Calculations on P42/mnm molybdenum dioxide (100) deposited on I4/mcm barium ditelluride (112) with r²SCAN+rVV10 yield a shortest distance across of 2.56 Å and an interface dipole of 2.12 eV.
Calculations on Pm-3m TiRu(100) deposited on I41/amd zirconium silicate (110) with r²SCAN+rVV10 yield a shortest distance across of 1.96 Å and an interface dipole of -0.119 eV.
Calculations on Fm-3m copper(110) deposited on P21/m zirconium trisulfide (001) with r²SCAN+rVV10 yield a shortest distance across of 2.22 Å and an interface dipole of -0.694 eV.
With r²SCAN+rVV10, we obtain for I4/mmm Y2BiO2(001) deposited on P-3m1 Ce2N2Se(01-11) a shortest distance across of 2.28 Å and an interface dipole of 0.128 eV.
With r²SCAN+rVV10, we obtain for P-62m Pd2Si(10-10) on Cmc21 Ag2GeS3(100) a shortest distance across of 2.51 Å and an interface dipole of -0.339 eV.
With r²SCAN+rVV10, we obtain for Fm-3m lanthanum dihydride (111) deposited on Fm-3m lead telluride (111) a shortest distance across of 3.19 Å and an interface dipole of -0.677 eV.
With r²SCAN+rVV10, we obtain for P63/mmc TlInS2(10-12) on Fd-3m Ge(100), fit 2 a shortest distance across of 2.37 Å and an interface dipole of -0.397 eV.
With r²SCAN+rVV10, we obtain for I-42m Cu2CdGeTe4(103) deposited on Fd-3m silicon(100), coincidence cell 2 a shortest distance across of 2.28 Å and an interface dipole of 0.258 eV.
Calculations on P42/mnm iridium oxide (110) deposited on C2/m lutetium pyrosilicate (110) with r²SCAN+rVV10 yield a shortest distance across of 1.98 Å and an interface dipole of 0.0389 eV.
Calculations on P21/m hafnium tritelluride (001) deposited on P4/nmm PrSF(001) with r²SCAN+rVV10 yield a shortest distance across of 3.73 Å and an interface dipole of -0.566 eV.
Calculations on Fm-3m gold(111) deposited on C2/c Al2Ge2O7(11-1) with r²SCAN+rVV10 yield a shortest distance across of 2.51 Å and an interface dipole of 0.0409 eV.
Calculations on P-3m1 silver subfluoride (01-11) deposited on I41/amd dimolybdenum nitride (101) with r²SCAN+rVV10 yield a shortest distance across of 1.98 Å and a contact potential of 1.09 eV.